SG4 predicts that Zn2Pb2Bi3As [C2] has a ΔE$_{f}$ of 0.20 eV per atom.

DFT-r2SCAN gives AgCdSc$_{2}$ [P4/mmm] a ΔE$_{f}$ of -0.31 eV per atom.